Computed values

crystal	space group	system	method	remark	result
TiTa2N3	I4/mmm	-	PET-OMAD-S (machine-learned potential)	-	volume 10.2 Å³ per atom
SnGeTe2	P4/mmm	(110) surface, 12.2 Å film	r²SCAN	-	electron affinity 3.81 eV
rhombohedral Au3Rb2KSb2	R-3m, No. 166	Ba(K) center, 1 in 4	r²SCAN	doubtful	substitution energy -0.15 eV
monoclinic WZrO5	Cc, No. 9	-	GGA-PBE	doubtful	hole mass (harmonic mean over directions) 2.469 m_e
monoclinic MoSeTe	Cm, No. 8	-	r²SCAN+rVV10	-	lattice constant a 28.21 Å; lattice constant b 3.424 Å; lattice constant c 5.922 Å; density 7.184 g/cm³; mean distance to the nearest neighbour 2.599 Å; β of the conventional cell 102.1 °
rhombohedral NbSiC2	R3m, No. 160	-	GGA-PBEsol	-	density of states within about 0.4 eV of the Fermi level 0.404 states/eV per atom
tetragonal Pb3CdO4	P4mm, No. 99	2D slab, 1 layer	PBE+D3(BJ)	-	cleavage energy 0.41 J/m²
CuPt-ordered Ga2AsSb	-	-	GGA-PBEsol	-	volume 25.6 Å³ per atom
monoclinic AlB2N3(010) surface	Cm, No. 8	4.0 Å film	HSE06@PBE	-	computed band gap 2.35 eV
triclinic NiCoSi4	P-1, No. 2	-	GGA-PBEsol	-	density of states within about 0.4 eV of the Fermi level 0.184 states/eV per atom
B2 MoW(110) surface	-	17.8 Å film	GGA-PBEsol	-	work function 4.71 eV
HfZr2S6	P-3m1	(0001) surface, 8.7 Å film	rVV10	doubtful: it includes the strain energy of another functional's geometry	surface energy 0.76 J/m²
Cu2ScGaO4	P-3m1	Zn substituting for Ga, 1 in 4	GGA-PBE	-	substitution energy 1.53 eV
trigonal AgScP2S6	P-31c, No. 163	2D slab, 2 layers	HSE06	-	computed smallest direct gap 3.025 eV
Zr3Ti2Si3	P63/mcm	W substituting for Zr, 1 in 12	BLYP	-	density of states within about 0.4 eV of the Fermi level 0.658 states/eV per atom
W2Mo2Se7Te	Pm	sheet, 2 layers	HSEsol	doubtful	electron affinity 3.95 eV
cubic Nb3TaNa4O12	Im-3m, No. 229	-	SevenNet-0 (machine-learned potential)	-	shear modulus (Hill average) 94.06 GPa; Young's modulus (Hill average) 240.9 GPa; highest zone-centre vibration of the computed cell 893.6 cm⁻¹; Poisson's ratio (Hill average) 0.280; longitudinal speed of sound in a polycrystal 8.001 km/s; transverse speed of sound in a polycrystal 4.419 km/s
orthorhombic NiPdGeSi(100) surface	Pmn21, No. 31	3.4 Å film	GGA-PBEsol	-	surface energy 1.48 J/m²
rhombohedral Al2Cu4Pt	R3m, No. 160	Cd(Cu) center (next to 3 Al, 6 Cu and 3 Pt), 25% Cd	GGA-PBEsol	-	density of states within about 0.4 eV of the Fermi level 0.363 states/eV per atom
HfZr3N4	Imm2	-	GGA-PBEsol	-	density of states within about 0.4 eV of the Fermi level 0.258 states/eV per atom; shear modulus (Hill average) 163.1 GPa; Young's modulus (Hill average) 406.8 GPa; Poisson's ratio (Hill average) 0.247
tetragonal Zr3HfO8	I-42m, No. 121	Nb(Zr) center (site 1 of 2), 1 in 12	r²SCAN	-	net spin moment of the cell 1 μB
orthorhombic Co2MoTiSi2(100) surface	Pmn21, No. 31	5.4 Å film	r²SCAN	doubtful: it includes the strain energy of another functional's geometry	surface energy 3.10 J/m²
rhombohedral Al5P3As2(11-20) surface	R3m, No. 160	5.9 Å film	GGA-PBE	-	ionization potential 5.45 eV
trigonal Sn2GeSi(11-20) surface	P3m1, No. 156	4.3 Å film, hydrogen-capped	PET-OMat-S (machine-learned potential)	-	surface energy relative to the bulk and H2 molecules 0.134 J/m²